Calculated properties

According to PBEsol, Sn$_\text{Al}$ (site 1 of 3) in tetragonal Al$_{10}$Cu$_{4}$Ru (No. 139) (sublattice concentration 1/20) has a substitution energy of 0.4 eV.

At the r2SCAN level, Sb substituting for Ni in NiTiO3 (R3c) (1 in 8) (remark: not the ground state) shows a net spin magnetization integrated over the cell of 13 μB and a highest spin magnetic moment among all atomic sites of 1.627 μB.

According to HISS, tetragonal Rh$_{2}$Ti$_{2}$La (No. 139) has a density of states within about 0.4 eV of the Fermi energy of 0.743 states/eV per atom.

According to v2-sregTM, monoclinic CrMn$_{4}$O$_{8}$ (No. 12) (remark: not the ground state) has a density of states within about 0.4 eV of the Fermi energy of 0.242 states/eV per atom, a spin polarization near the Fermi level of -36.72 % and a highest spin magnetic moment among all atomic sites of 4.323 μB.

According to HISS, the monoclinic Sc$_{7}$Y$_{3}$(110) surface (No. 12) (film 9.0 angstroms in thickness) has a calculated band gap of 0.0 eV.

According to LDA+U, a sheet of CrInS$_{3}$ has an ionization energy of 6.5 eV.

According to PBEsol, monoclinic Sn$_{2}$GeSi$_{2}$ (No. 12) has a unit cell dimension a of 7.210 Å, a b lattice parameter of 4.163 Å and a lattice parameter c of 17.45 Å.

At the r2SCAN level, tetragonal NiRuHfSi$_{2}$ (No. 119) shows a unit cell dimension a of 3.801 Å, a lattice parameter c of 9.869 Å, a ρ of 9.189 g/cm³, an average nearest-neighbor distance ⟨d$_{NN}$⟩ of 2.432 Å and a separation of the closest pair of atoms of 2.307 Å.